DFT results

Zr6ScHfSb4P4 (No. 8) by PET-OMAD-S (machine-learned potential) => incompressibility 113 GPa
Mg6Ba2Si3 (No. 189) by SevenNet-l3i5 (machine-learned potential) => incompressibility 37 GPa
CrRbCs2F6 (No. 225) by PBEsol => incompressibility 37 GPa
VZnHgGa (Pmmm) by PBEsol => incompressibility 128 GPa
In2La4O (No. 139) by PBEsol => incompressibility 57 GPa
Cd2MgSSe2 (No. 36) by PBEsol => incompressibility 53 GPa
CoSrSi (No. 129) by PBEsol => incompressibility 41 GPa
Ag7AuCu (No. 149) by MACE-MPA-0 (machine-learned potential) => incompressibility 90 GPa
V4Al3 (I4/mmm) by SevenNet-l3i5 (machine-learned potential) => incompressibility 123 GPa
Mo2Ta4C5 (No. 5) by PET-MAD-S 1.6 (machine-learned potential) => incompressibility 203 GPa
SnLi2K2Te4 (No. 42) by MACE-MPA-0+D3(BJ) (machine-learned potential) => incompressibility 21 GPa
ordered Hf2TiSi1.5Ge0.5 (No. 38) by PET-OMat-S (machine-learned potential) => incompressibility 143 GPa